Calculated properties

| crystal | space group | system | functional | result | measured |
|---|---|---|---|---|---|
| KAgO2 | Cmcm | - | DFT-LDA | one-third of the trace of the high-frequency dielectric tensor 4.119; directionally averaged long-wavelength refractive index 2.030 | - |
| HfZrSnS<sub>6</sub> | Cm, no. 8 | (001) biaxial strain, ε = +2% | r2SCAN+D3(BJ) | a-axis lattice constant 19.49 Å; b-axis lattice constant 3.719 Å; cell length c 5.838 Å; D<sub>calc</sub> 4.558 g/cc; ⟨d<sub>NN</sub>⟩ 2.544 Å; minimum first-shell coordination distance d<sub>min</sub> of Zr 2.538 Å | - |
| FeSn<sub>2</sub> | Fmmm, no. 69 | - | r2SCAN meta-GGA | electronic density of states near the Fermi level (within about 0.4 eV) 0.395 states/eV per atom; largest atomic spin magnetic moment 2.523 μ_B | FeSn2 (C16 (CuAl2 type), I4/mcm): ordered moment = 1.64 μB (for Fe, 5 K) |
| TiMo2N | P4/nmm | - | SCAN | average volume per atom 12.7 Å³ per atom | - |